DFT results

Formula  Case  Theory  Remark  Ionization energy [eV]
Sb8Se6Te5S  sheet  GGA-PBE  doubtful  4.5